First-principles data

r²SCAN+rVV10 gives AgCeBr4 in P2/m an energy above hull of 70 meV/atom.
DFT (r2SCAN) predicts that In7Y in Fm-3m has an energy above hull of 52 meV/atom.